DFT-PBEsol gives trigonal TiNb2V2N5 (P3m1) an electronic density of states near the Fermi level (within about 0.2 eV) of 0.331 states/eV per atom, a modulus of rigidity (Hill average) of 218.7 GPa, a Young's modulus E in the Hill approximation of 536.4 GPa, an elastic constant C11 of 582.7 GPa, an elastic constant C12 of 202.8 GPa and an elastic constant C13 of 137.5 GPa. DFT-PBEsol gives Na2Be2AsP (C2/m) an electron effective mass of 0.54 m_0. r²SCAN+D3(BJ) predicts that monoclinic ordered In0.75Ga0.25Te0.5Se0.25S0.25 (Cm) (shear strain of +6.75% between the [001] and [010] directions) has a min. optical phonon freq. at Γ (imag. as negative) of 38.85 cm-1. DFT (r2SCAN) predicts that trigonal ordered Sc0.5In0.5N (P3m1) (under uniaxial strain of -1.5% in the [1-100] direction) has an energy difference ΔE with respect to the unstrained lattice of 1.558 meV per atom and a uniaxial stress (+ tensile, − compressive) of -2.103 GPa. hybrid DFT (HSE06) predicts that orthorhombic HfTi2O (Cmmm) has a bulk modulus K of 166 GPa. HISS predicts that trigonal MgCd2S3 (P3m1) ((0001) in-plane biaxial strain of -1%) has a theoretical VBM–CBM gap of 3.0 eV. DFT-PBEsol predicts that rhombohedral SnPbS2 (R-3m) has a min. optical phonon freq. at Γ (imag. as negative) of 46.00 cm-1. DFT (r2SCAN) predicts that hexagonal Ta3AlC2 (P63/mmc) (pressure: 4 GPa) (remark: without LO-TO splitting) has a top zone-centre optical mode of 713 cm-1. DFT (r2SCAN) gives GeO2 (Fddd) a calculated density of 5.576 g/cm^3, an average nearest-neighbour interatomic distance of 1.876 Å and an average distance d_avg from Ge to the 6 nearest atoms of 1.889 Å. When GeO2 (phase not stated) is measured, the density is 4.228 g/cm³ (298 K). DFT-PBEsol gives cubic ordered SrTe0.25S0.75 (Pm-3m) an E_f of -2.0 eV atom⁻¹. DFT-PBEsol gives monoclinic In2SnBi2 (C2/m) ((100) in-plane biaxial strain of +1%) (remark: without LO-TO splitting) a top zone-centre optical mode of 108 cm-1. DFT (r2SCAN) gives WO2 (Fm-3m) a lattice parameter a of 4.903 Å, a calculated density of 12.16 g/cm^3 and an average nearest-neighbour interatomic distance of 2.123 Å. In experiments on WO2 (P21/c), the density is 11.05 g/cm³. DFT (r2SCAN) gives bct tin (I4/mmm) a theoretical VBM–CBM gap of 0.0 eV. In experiments on Sn (α), the band gap is 0.0 eV (300 K, direct). DFT-PBEsol gives tetragonal magnesium telluride (MgTe) (P42/mnm) (remark: without LO-TO splitting) a top zone-centre optical mode of 274 cm-1. hybrid DFT (HSE06) gives rhombohedral In2Au3Sb5 (R3m) a volume of 31 A^3/atom. PET-MAD-S 1.6 (machine-learned potential) predicts that Ti4ZnInN2 (P-6m2) has a volume of 14 A^3/atom.